DFT results

1. clean m-HfO2(-111), surface Hf atom (bonded to 6 O, and to N of the adsorbate; 0.8 Å below the adsorbate-free surface's top heavy atom) beside the adsorbed product of the step SiH2(NEt2)2 → SiH2(NEt2)* + NEt2*, θ = 0.76 nm⁻²: r2SCAN+rVV10 (remark: the product may have lower forms) shortest bond length Hf-O 2.11 Å, longest bond length Hf-O 2.38 Å, bond length Hf-N (to the adsorbate) 2.07 Å